Q: What does MS2 give for ordered Cd₀.₅Zn₀.₅Mo₀.₅W₀.₅O₄ (space group P2, monoclinic) (remark: doubtful: it includes the strain energy of another functional's geometry)?
A: The excess enthalpy over a mechanical mixture of P2 CdZnW₂O₈ and P2 CdZnMo₂O₈ is 2.417 meV atom⁻¹.